First-principles data

At the GFN1-xTB (tight binding) level, Pb3HgTe4 [C2/m] shows an isotropic shear modulus μ (Hill approximation) of 40.76 GPa, an isotropic Young's modulus in the Voigt–Reuss–Hill (VRH) scheme of 105.6 GPa, a VRH Poisson's ratio of 0.295, a polycrystalline longitudinal elastic wave velocity vl of 3.867 km s⁻¹, a polycrystalline transverse sound velocity of 2.084 km s⁻¹ and a Debye temperature ΘD from the average sound velocity of 224.2 K. According to PET-OMAD-S (machine-learned potential), SnPbGe4 [Imm2] has an isotropic shear modulus μ (Hill approximation) of 19.55 GPa, an isotropic Young's modulus in the Voigt–Reuss–Hill (VRH) scheme of 51.76 GPa, a VRH Poisson's ratio of 0.324, a polycrystalline longitudinal elastic wave velocity vl of 3.466 km s⁻¹, a polycrystalline transverse sound velocity of 1.769 km s⁻¹ and a Debye temperature ΘD from the average sound velocity of 195.9 K. According to SG4, MgPt6Pd [Fm-3m] has an isotropic shear modulus μ (Hill approximation) of 82.83 GPa, an isotropic Young's modulus in the Voigt–Reuss–Hill (VRH) scheme of 223.5 GPa, a C11 of 322.1 GPa, a C12 of 209.9 GPa, a C44 of 107.6 GPa and a VRH Poisson's ratio of 0.349. At the PET-MAD-S 1.6+D3(BJ) (machine-learned potential) level, ZnCd3S2Te2 [Cm] shows an isotropic shear modulus μ (Hill approximation) of 17.39 GPa, an isotropic Young's modulus in the Voigt–Reuss–Hill (VRH) scheme of 46.86 GPa, a VRH Poisson's ratio of 0.347, a polycrystalline longitudinal elastic wave velocity vl of 3.702 km s⁻¹, a polycrystalline transverse sound velocity of 1.792 km s⁻¹ and a Debye temperature ΘD from the average sound velocity of 198.2 K.